Computed values

We ran PBEsol ΔSCF on r2SCAN+rVV10 geometries on an O atom (in C4H11OSi; bonded to C and Si; accepting 2 H bonds from O) of the adsorbed product of the step O-H* + SiMe3(OEt) → O-SiMe2(OEt)* + CH4 on α-cristobalite SiO2(101) with 4.9 single silanols per nm² (coverage 0.61 per nm²) (remark: its lab check passed, but had no case like this; the product may have lower forms) and found that its O 1s XPS peak position on a binding-energy scale zeroed at the adsorbate-free surface's vacuum level and calibrated with one measured line is 538.42 eV and its oxygen 1s core-electron binding energy shift (ΔCEBE) from the same level in the substrate is 0.48 eV.
When a surface O atom (bonded to 3 Hf, and to Si of the adsorbate; 1.0 Å below the adsorbate-free surface's top heavy atom) beside the adsorbed product of the step O-H* + Si(nPr)Cl3 → O-Si(nPr)Cl2* + HCl on monoclinic HfO₂(-111) hydroxylated to 2.3 bridged and 2.3 terminal OH groups/nm² (adsorbed at a surface density of 0.76 × 10¹⁴ per cm²) is calculated with PBEsol ΔSCF on r2SCAN+rVV10 geometries (remark: its lab check passed, but had no case like this; the product may have lower forms), the O 1s XPS peak position on a binding-energy scale zeroed at the adsorbate-free surface's vacuum level and calibrated with one measured line is 535.81 eV and the oxygen 1s core-electron binding energy shift (ΔCEBE) from the same level in the substrate is 0.46 eV.
When an O atom (bonded to C and Ti; accepting 2 H bonds from O; one of 4 alike) of intact adsorbed Ti(OiPr)4 on hydroxylated α-Al₂O₃(0001) termination with 15.3 μ-OH/nm² (adsorbed at a surface density of 0.73 × 10¹⁴ per cm²) is calculated with HSE06 ΔSCF on r2SCAN+rVV10 geometries (remark: its lab check passed, but had no case like this), the O 1s XPS peak position on a binding-energy scale zeroed at the adsorbate-free surface's vacuum level and calibrated with one measured line is 535.60 eV and the oxygen 1s core-electron binding energy shift (ΔCEBE) from the same level in the substrate is 1.44 eV.
When an O atom (bonded to C and Hf, and to Mo of the surface) of intact adsorbed Hf(OMe)4 on Mo(110) surface with a 1/2 ML (2×1) oxygen overlayer in threefold sites (adsorbed at a surface density of 0.89 × 10¹⁴ per cm²) is calculated with r2SCAN ΔSCF on r2SCAN+rVV10 geometries (remark: its lab check passed, but had no case like this), the O 1s core-level binding energy relative to EF (calibrated against one experimental peak) is 531.49 eV.